PBEsol gives a neutral Pd vacancy in Ba2YPdO6 in Fm-3m (40-atom cell, from the pure elements) a formation energy of 8.9 eV.